Calculated properties

adlayer of EtCp on Al-terminated NiAl(100), slab area 1.49 × 10⁻¹⁴ cm² per cell by rev-vdW-DF2 -> work function (2.7 per nm²) 3.42 eV, mean Bader charge per adsorbate (2.7 per nm²) -2.05 e, work function (3.3 per nm²) 3.37 eV, mean Bader charge per adsorbate (3.3 per nm²) -1.55 e, work function (4.0 per nm²) 3.65 eV, mean Bader charge per adsorbate (4.0 per nm²) -1.37 e
Ni2Al3 (P-3m1), free-standing 1.15 nm diameter [2-1-10] nanowire, 31 atoms per repeat, as Al19Ni12 by PBEsol on rescaled r2SCAN geometries (remark: this method missed its lab check on elements' work functions) -> work function 4.22 eV
bare NbN(100) surface, periodic surface cell, 0.78 nm² in area by r2SCAN+rVV10 -> work function 3.18 eV
S-covered Mo(211) at a coverage of 8.3 S atoms/nm², starting from the clean surface, periodic surface cell, 0.97 nm² in area by rev-vdW-DF2//r2SCAN+rVV10 (remark: a rebuilt layer, which a real surface needn't reach; r2SCAN+rVV10 missed its lab check on level shifts; r2SCAN+rVV10's magnetism here may be an artefact) -> work function 5.09 eV, change in work function from the unmodified surface 0.74 eV
Nb (Im-3m), freestanding 0.7 nm thick membrane with (110) surface orientation, made, thickness: 3 atomic layers, adsorbate: H (ordered, top side only), coverage: 6.4 atoms/nm² by DFT (r2SCAN) (remark: this method missed its lab check on elements' work functions) -> work function (mean of the top and bottom faces) 4.44 eV
VSi2 (P6222), freestanding 1.13 nm thick membrane with (10-10) surface orientation, made, atomic layers: 17, termination: Si on both faces, as-cut spacing to next Si layer: 0.64 Å by PBEsol on rescaled r2SCAN geometries (remark: this method missed its lab check on elements' work functions) -> work function 4.40 eV
Ni (Fm-3m), freestanding NW (wire axis ∥ [110], D = 0.99 nm), 18 atoms per unit cell by RPBE on rescaled PBEsol geometries (remark: this method missed its lab check on elements' work functions) -> work function 4.52 eV
Al3Zr (I4/mmm), freestanding 2 nm thick membrane with (101) surface orientation, made, D0_23 structure, 41-layer slab, both surfaces Al-terminated, cut plane 0.49 Å above the next Al layer by DFT (r2SCAN) (remark: this method missed its lab check on elements' work functions) -> work function 4.70 eV